Compound, Symmetry, Case, Theory, Calculated band gap E_g [eV]
monoclinic Cu4W, #12, -, HSE06, 0.0
(001) monoclinic Hf4NO surface, #14, 14.0 Å thick layer, HISS, 0.0
(110) cubic InIr2Mg surface, #225, 8.9 Å thick layer, HSE06, 0.0
tetragonal FeMg4Rh5, #123, -, HSE06, 0.0